Calculated properties

Crystal	System	Theory	Remark	Result
a-In–Ga–Zn–O with cation ratio In:Ga:Zn = 4:1:1	In atom (bonded to 5 O at 2.06 to 2.28 Å), defect-free, melt-quenched sample 7	LAK on r²SCAN geometries	such values missed their lab check, which had only other elements; a learned potential made the glass	nuclear quadrupole interaction constant C_Q(¹¹⁵In) -78 MHz
gaseous AlH3(NEtMe2)	name: (ethyldimethylamine)trihydridoaluminium (DMEAA)	binary-encounter-Bethe (BEB) theory on G0W0 levels//ωB97X-D3(BJ)	not checked against measurements	incident electron energy at maximum ionization cross section 69 eV
ZrN(100) from a bare start, with 2.4 N per nm² substituted, each by 2 O	0.84 nm² supercell	r²SCAN+rVV10	a rebuilt layer, which a real surface needn't reach; from a provisional projection	average O–Zr ICOHP of added O bonded to 4 Zr -3.09 eV; average covalent bond order ICOBI between O and Zr for newly added O bonded to 4 Zr 0.39
N out-diffusion at the Ti(0001) surface	N_sub → N_ads at 1.9 atoms nm⁻², minimum-energy sites, subsurface site taken within the first 2.15 Å	rev-vdW-DF2 + harmonic transition-state theory	this method missed its lab check; magnetic, but relaxed without spin	log₁₀[k(200 °C)/s⁻¹] 1.5; log₁₀[k(300 °C)/s⁻¹] 3.6; log₁₀[k(400 °C)/s⁻¹] 5.0
indium gallium oxide (amorphous, 1 In per 5 Ga)	O atom (bonded to 3 Ga; 2.61 Å from the defect) at interstitial H (charge -1; as H on metal; nearest metals Ga at 1.6 Å, In at 2.0 Å, In at 3.3 Å, Ga at 3.4 Å and Ga at 3.5 Å)	r2SCAN	such values missed their lab check; a learned potential made the glass; usually not the lowest form at this charge	oxygen-17 quadrupolar coupling C_Q 5.22 MHz; EFG asymmetry parameter η 0.48
Ge at the Rh/α-Al2O3 coincidence phase boundary, (111) plane of Rh against the Al-terminated (0001) plane of α-Al2O3	on the most strongly compressed Rh site, 0.75 nm²/solute, 3:1 matched surface cells, rotated 30°, Al2O3 strained by -2.2%/-2.2%	r2SCAN	not checked against measurements; an idealized interface, with no sites tried inside the Al2O3; the cell's two interfaces act on each other across the thin layer; the host has moments that may be an artifact	energy change on moving the solute from a substitutional site in bulk Rh to the segregation site -0.22 eV
Si(111), with one H on each top Si atom	band of the symmetric C-H stretch of CH3 bonded to C (3 modes per cell) at the reacting site after the step Si-H* + Hf(NEtMe)4 → Si-Hf(NEtMe)3* + HNEtMe, 1.2 nm² cell	PBEsol	not checked against measurements; the product may have lower forms	integrated IR absorption intensity per cell, polarised along the surface normal 0.4 km/mol
indium gallium oxide (amorphous, 3 In per 1 Ga)	O atom (neighbours In at 2.06 Å (which has 6 O), In at 2.11 Å (6 O), In at 2.13 Å (6 O); 3.42 Å from the defect) at an O vacancy with one H 2.3 Å away (charge -1; as H on metal; the missing O was bonded to 3 In; the metals nearest to the vacant site are In at 1.3 Å, In at 2.0 Å, In at 2.5 Å, In at 3.7 Å and In at 3.8 Å)	r2SCAN	such values missed their lab check; a learned potential made the glass; the structure isn't a minimum in HSE06; it may ionize in a larger cell; metals trap two of the electrons, and in HSE06 such forms are almost never as stable as charge +1	oxygen-17 quadrupolar coupling C_Q -3.32 MHz; EFG asymmetry parameter η 0.44
cubic GaAs	silver at the gallium position (Ag(Ga)), charge -1, spin 1/2, about C1 symmetry, nucleus: As with 3 Ga at 2.42 to 2.44 Å and 1 Ag at 2.55 Å, with the most spin	HSE06	sensitive to the k-mesh	Voronoi spin population of the atom 0.300 electrons; integrated s spin density inside the atomic PAW sphere 0.009 electrons; PAW-sphere p spin population of the atom 0.162 electrons
a single Ge adatom on Pt(100)	-	RPBE	the same calculation in r2SCAN+rVV10 missed its lab check on barriers	adatom migration barrier for hopping in the most favorable direction 0.884 eV
Br loss from MoBr4* to give MoBr3* and Br* on the Si-terminated (112) facet of tetragonal-phase MoSi2 already carrying 8.1 Cl adatoms per nm²	supercell area of 1.24 nm²	rev-vdW-DF2	this method missed its lab check on clean surfaces' barriers; the layer has a lower arrangement that the search missed; the saddle has no imaginary mode on a rigid slab; the surface itself rearranges; the layer rearranges into a higher form than its reference, and a lower one may exist; may include a further rebuilding of the surface	transition-state energy referenced to the vapour-phase reactant 0.72 eV
α-cristobalite SiO2(101) slab with 4.9 single Si–OH groups per square nanometer of surface	reaction Mg-O-H* + Zr(NMe2)4 → Mg-O-Zr(NMe2)3* + HNMe2 (next cycle's ligand exchange; following O-H* + MgCp2 → O-Mg(C5H5)* + CpH and then O-Mg(C5H5)* + H2O → O-Mg(OH)* + CpH; the grafted Mg is bonded to two O and one OH of the surface), cell area 1.63 nm²	HSE06-D3(BJ)//r²SCAN+rVV10 with a ωB97M-V cluster correction	r2SCAN+rVV10 missed its lab check on barriers; a barrierless path may exist; a lower path may exist; the starting surface has a lower form	forward barrier from the adsorbed state 0.44 eV; energy of the activated complex with the isolated reactants taken as zero -1.64 eV; activation barrier for the reverse reaction, starting from the adsorbed products 1.26 eV; overall barrier height including desorption, max(Ej − Ei) over all states i and later states j 1.30 eV
4H-SiC(0001), with one OH on each top Si atom	ordered monolayer of the aminosilane C14H16F17NSi (O-H* + R-SiMe2(NMe2) → O-SiMe2R* + HNMe2, R = 1H,1H,2H,2H-perfluorodecyl), coverage 2.04 molecules nm⁻², 1 per surface cell	rev-vdW-DF2	this kind of calculation missed its lab check; on the hexagonally stacked one of this polytype's two terraces; the reference surface relaxed to a lower form	z_max(molecules) − z_max(uncoated surface), excluding H atoms 10.3 angstrom
gallium zinc oxide (amorphous, 1 Ga per 2 Zn)	O atom (bonded to 2 Ga and 1 Zn; 2.76 Å from the defect) at interstitial H (charge -1; as a hydroxyl; nearest metals Ga at 2.4 Å, Ga at 2.6 Å, Zn at 2.6 Å, Zn at 2.8 Å and Zn at 3.0 Å)	LAK on r²SCAN geometries	such values missed their lab check; a learned potential made the glass; metals trap two of the electrons, and in HSE06 such forms are almost never as stable as charge +1	oxygen-17 quadrupolar coupling C_Q 4.63 MHz
B diffusion along the (10-12)[1-210] symmetric tilt grain boundary in hcp Ru	-	RPBE	the same calculation in r2SCAN missed its lab check	activation enthalpy of diffusion in the [1-210] direction, including any defect formation enthalpy 0.81 eV; activation enthalpy of diffusion in the [10-1-1] direction, including any defect formation enthalpy 2.34 eV; activation energy difference relative to bulk diffusion, along the easiest direction -0.86 eV; difference between grain-boundary and bulk activation energies plus segregation energy (lowest-barrier direction) -1.72 eV
lone antimony adatom on bare cubic-phase TaN(100) with a distorted structure	-	transition-state theory on RPBE with rev-vdW-DF2's prefactor	the same calculation in r2SCAN+rVV10 missed its lab check on barriers; the saddle is unconfirmed; a soft, vacancy-free slab, unlike the real crystal	Γ_hop per path in the easiest direction at 25 °C 2.9e+07 s⁻¹; Γ_hop per path in the easiest direction at 100 °C 2.5e+08 s⁻¹; Γ_hop per path in the easiest direction at 250 °C 2.9e+09 s⁻¹; Γ_hop per path in the easiest direction at 400 °C 1.1e+10 s⁻¹
a 3-atom Fe cluster on bare AlN(10-10)	lowest form found, unreacted with the surface	rev-vdW-DF2	the same calculation in r2SCAN+rVV10 missed its lab check	binding energy per atom relative to isolated adatoms (positive = bound) 0.83 eV; E_(N−1) + E1 − EN (adsorbed clusters and isolated adatom) 0.98 eV; formation energy per metal atom (reference: bulk metal) 1.66 eV; energy released per atom on forming the adsorbed cluster from free gas-phase atoms (positive if exothermic) 3.37 eV
Al(CH3)Cl adsorbate on D0₂₃-type ZrAl3(110), Al termination	-	RPBE//rev-vdW-DF2	the same calculation in rev-vdW-DF2 missed its lab check	formation energy relative to Al(s), CH4(g), HCl(g) and H2(g) -1.07 eV
zincite (ZnO)	aluminum at the zinc position (Al(Zn)), +1 charge state, C_3v configuration	r2SCAN	-	mean separation of the defect's aluminum atom from 4 neighbouring oxygen atoms 1.791 angstrom; total spin magnetic moment 0 μ_B
splitting of Hf(NH3)F4* into HfF4* + NH3* on the mixed hafnium/nitrogen-terminated HfN(100) surface	-	RPBE//rev-vdW-DF2	this method puts whole depositions too far uphill	reaction energy at infinite separation of the adsorbed species 0.08 eV
N2O* → NO* + N* on Ir(111) precovered with 2.9 PF3/nm²	supercell area of 1.03 nm²	rev-vdW-DF2	this method missed its lab check on clean surfaces' barriers; the barrier may be too high, as the path starts above the reactants' lowest state; the saddle has no imaginary mode on a rigid slab; an earlier saddle may be higher	Ea from the adsorbed reactant 0.47 eV; Ea of the reverse step, with the products adsorbed apart as the reference 1.66 eV; transition-state energy referenced to the vapour-phase reactant -0.17 eV; ETS(covered) − ETS(clean), both relative to the gas phase 0.08 eV
C interstitial near the Al2O3/4H-SiC(0001) interface	1.7 Å into the 4H-SiC from interface 2, the C face, (000-1), of 4H-SiC against Al2O3, bonded to 2 C at charge +2, bonded to 2 C + 1 Si at charge -2	r2SCAN	one site in one model; includes a wider rearrangement of the stack; the defect moves or rebonds away from this site; not converged with the cell's size; the same calculation in HSE06 missed its lab check	thermodynamic charge-state transition energy (+2/0) measured from the valence band top of 4H-SiC 0.75 eV; thermodynamic charge-state transition energy (0/-1) measured from the valence band top of 4H-SiC 1.28 eV; thermodynamic charge-state transition energy (-1/-2) measured from the valence band top of 4H-SiC 2.32 eV
transition state of the gas-phase abstraction Ti(N(CH3)2)3Cp + CH3 → Ti(CH3NCH2)(N(CH3)2)2Cp + CH4	S = 1/2 pathway	ωB97X-D3(BJ)	-	C···H separation in the bond undergoing cleavage 1.25 angstrom; breaking-bond C-H MBO 0.64; length of the forming C–H bond 1.51 angstrom; Mayer bond order (MBO) of the C–H bond being formed 0.39
H interstitial in 1:1:1 (In:Sn:Zn) amorphous In-Sn-Zn oxide	150-atom model no. 4	HISS	a learned potential made the glass; the activation energy is too high, to judge by measurements on In-Ga-Zn oxides	long-range migration barrier from the lowest-energy site, charge state +1 1.38 eV
single Ru adatom on 3%-biaxially-tensile-strained monolayer WSe2	-	r²SCAN+rVV10	this method missed its lab check on barriers	adatom migration barrier for hopping in the most favorable direction 1.040 eV
hydroxylated monoclinic ZrO2(-111), with 4.5 bridging OH per nm²	Cl atom (in Cl2Hf; bonded to Hf) of the adsorbed product of the step O-H* + O-HfCl3* → (O)2HfCl2* + HCl (earlier: HfCl4 binds at O-H and loses Cl as HCl), coverage 0.75 per nm²	r²SCAN on r²SCAN+rVV10 geometries	the product may have lower forms	atoms-in-molecules (AIM) charge on Cl in the ground state -0.67 e; final-state Bader charge of Cl, including the core-hole charge 0.09 e; increase in the adsorbate's Bader electron population with the core hole (an overestimate of the charge transfer) 0.24
Mo deposition on Mo(110) by thermal ALD (first pulse Mo((CH3)3CN)2(N(CH3)2)2, second pulse H2O)	doses: 10 Pa for 2 s then 100 Pa for 10 s, with 5 s purges	a mean-field microkinetic model on rev-vdW-DF2 (worse than guessing on published processes)	this model missed its lab check; the model has no sink for the precursor's carbon, so any that stays limits growth; saturation is unsure, as dense layers rebuild the surface; no growth of Mo, with solid MoC favoured; that may be false, as this functional puts deposition too far uphill	net growth per cycle (GPC) of Mo at 300 °C 0.0066 atoms/nm²
loss of H⁺ and H2O from aqueous [Ce(C3H2O4)2(H2O)4]⁻ to give [Ce(C3H2O4)2(OH)(H2O)2]²⁻	ligand, in any protonation state: malonate	r²SCAN-D4/SMD//B3LYP-D4 with no outer waters and a literature proton hydration energy	the same calculation in ωB97M-V/SMD missed its lab check; the method's mean absolute error on like measurements is 4.0 log units; Ce's f orbital was held fixed, which can move it by several kJ/mol	dissociation constant (pKa, 25 °C) 13.1
gaseous AlMe2(NHtBu)	name: (tert-butylamido)dimethylaluminium	binary-encounter-Bethe (BEB) theory on Hartree-Fock orbitals with an ωB97M-V threshold	this method missed its lab check	peak electron-impact total ionization cross section (TICS) 21.8 Å²
zb-ZnO:Ca with Ca on 41.7% of cation sites	zero pressure, one Zn28Ca20O48 SQS	r²SCAN+rVV10	not checked against measurements	unit-cell dimension a 4.785 angstrom
amorphous phase of InGaZnO4 (3 K/ps quench)	In atom (neighbours O at 2.06, 2.14, 2.17, 2.25, 2.27 and 2.37 Å; nearest metal Zn at 2.96 Å; 5.86 Å from the defect) at an O vacancy holding one H (charge 0; as H on metal; the missing O was bonded to 3 Ga; nearest metals Ga at 1.7 Å, Ga at 1.9 Å, Ga at 2.2 Å, Ga at 3.0 Å and Zn at 3.4 Å)	r2SCAN	not checked against measurements; a learned potential made the glass; this method's Ga and In couplings were 30 to 70% too small in two measured radicals; the isotropic part lacks core polarization; this form is never the stable one in HSE06	¹¹⁵In isotropic hyperfine coupling constant 49.1 MHz; ¹¹⁵In A-tensor principal value (smallest by absolute value) 45.8 MHz; A_mid(¹¹⁵In) (hyperfine principal value of intermediate magnitude) 46.2 MHz; largest-magnitude principal value of the ¹¹⁵In hyperfine tensor 55.2 MHz
O-site N in amorphous In-Zn mixed oxide ([In]:[Zn] = 5:1)	-	r2SCAN	a learned potential made the glass; not checked against measurements, and a related check on crystals missed; a single hole may be bound too weakly	standard deviation of the effective electron-electron correlation energy U across sites 0.51 eV